1. Al substitutional for Si at the C11b MoSi₂ (211) twin boundary, on the Si site under the strongest compression, 1 solute/0.85 nm²: r²SCAN (remark: not checked against measurements) segregation energy relative to a substitutional site in bulk MoSi₂ (negative = favorable segregation) 0.23 eV